DFT results

According to LDA, SnMgGe2N4 in Cm, No. 8 has a computed band-gap energy of 0.87 eV.